- ZrCuNi3Ga (R3m): WC N(E) within ~0.4 eV of EF 0.718 states/eV per atom
- LaYBi (P4/nmm): HSE06 N(E) within ~0.4 eV of EF 0.662 states/eV per atom
- Ge3In2S6 (R3m), on the lattice of Ge3Bi2S6: r²SCAN+rVV10 N(E) within ~0.4 eV of EF 0.166 states/eV per atom
- La4Rh4PbSi3 (I4mm): HSE06 N(E) within ~0.4 eV of EF 0.379 states/eV per atom
- IrSi (Pnma), on the lattice of NiSi: HSEsol N(E) within ~0.4 eV of EF 0.393 states/eV per atom
- CsCl-type CoSi (Pm-3m): LDA N(E) within ~0.4 eV of EF 0.697 states/eV per atom, spin polarization P close to the Fermi level -35.94 %, largest on-site spin moment 0.502 μB
- Ta2WSnSe8 (P3m1): vdW-DF-cx N(E) within ~0.4 eV of EF 0.469 states/eV per atom
- ScGa (P2_1/m): PBEsol N(E) within ~0.4 eV of EF 0.808 states/eV per atom
- LaRuSi (P4/nmm): r2SCAN N(E) within ~0.4 eV of EF 0.650 states/eV per atom, maximum zone-centre phonon frequency ω_max of the modelled cell 356.6 cm⁻¹
- SnPtTe4 (Imma): r2SCAN N(E) within ~0.4 eV of EF 0.350 states/eV per atom, arithmetic mean of the Voigt and Reuss shear moduli 18.54 GPa, VRH Young's modulus 46.19 GPa, νH 0.246, speed of sound (longitudinal, polycrystalline) 2.772 km/s, shear sound speed (polycrystalline) 1.610 km/s
- AgAuSn8 (C222): mBEEF N(E) within ~0.4 eV of EF 0.424 states/eV per atom
- Zr4TaAl (Amm2): HSE06 N(E) within ~0.4 eV of EF 0.806 states/eV per atom, arithmetic mean of the Voigt and Reuss shear moduli 31.27 GPa, VRH Young's modulus 85.54 GPa, maximum zone-centre phonon frequency ω_max of the modelled cell 273.0 cm⁻¹, νH 0.368, speed of sound (longitudinal, polycrystalline) 4.436 km/s